monoclinic Cs4Si4Te3Se7 in Cc by r2SCAN+rVV10 => G-modulus 6 GPa, Young's modulus (Y) 15 GPa
SrLa2Si2S2 in R-3m, spin-orbit: if heavy by r2SCAN => r2SCAN electron-phonon resistivity at 300 K in the lowest-resistivity direction, including any SOC correction 23.02 uOhm cm, r2SCAN electrical resistivity anisotropy ratio (max/min, including any SOC correction) 63.68, r2SCAN Ziman electron-phonon resistivity at 77 K, SOC-corrected where applicable 3.92 uOhm cm, phonon-limited TCR at 300 K (r2SCAN, including any SOC correction) 0.397 % per K, Drude momentum relaxation time of electrons at 300 K in r2SCAN, with any spin-orbit coupling correction included 9.9 fs, r2SCAN plasma energy including any spin-orbit correction 3.79 eV